Ni2GeSi in P21 / PBE / density of states within about 0.2 eV of the Fermi level 0.350 states/eV per atom
BaBiO2Cl in Cmcm, (100) face, t_film = 11.6 Å / PBE (remark: doubtful: it includes the strain energy of another functional's geometry) / surface energy 0.86 J/m2
FeCo3, (001) surface slab, slab thickness ca. 8 Å, Miller indices {111} in the underlying cubic lattice, Mn substitution at the outermost Fe positions / vdW-DF-cx / computed band gap 0.00 eV
Cu3Au-type MnNi3, Cr substitutional on Mn, sublattice concentration 1/8 / PBE / density of states within about 0.4 eV of the Fermi level 1.060 states/eV per atom / spin polarisation near the Fermi level 8.91 % / net spin moment of the cell 36 μB / largest spin moment on one atom 3.242 μB